Q: What does r²SCAN give for PbO2 (P2/m)?
A: The shear modulus G is 29 GPa and the Young's modulus of elasticity is 74 GPa.

Q: What does r²SCAN give for SrPbAlTaO6 (F-43m)?
A: The shear modulus G is 109 GPa and the Young's modulus of elasticity is 275 GPa.

Q: What does r2SCAN+U+rVV10 give for columbite-type NiV2O6 (Pbcn)?
A: The shear modulus G is 80 GPa and the Young's modulus of elasticity is 209 GPa.

Q: What does r2SCAN+U give for LTO La2NiO4?
A: The shear modulus G is 70 GPa and the Young's modulus of elasticity is 181 GPa.

Task: estimate the r2SCAN+U result for ZnIn3V4O16 (P2/m, No. 10).
Answer: shear modulus G 37 GPa and Young's modulus of elasticity 97 GPa

Q: What does r²SCAN give for ScGeSe (P4/nmm)?
A: The shear modulus G is 49 GPa and the Young's modulus of elasticity is 122 GPa.

Q: What does r²SCAN give for Ba3Ga3PaGe2O14 (P321, No. 150)?
A: The shear modulus G is 36 GPa and the Young's modulus of elasticity is 96 GPa.

Task: estimate the r²SCAN result for AgMg8Cd7Te16 (Pm, No. 6).
Answer: shear modulus G 10 GPa and Young's modulus of elasticity 28 GPa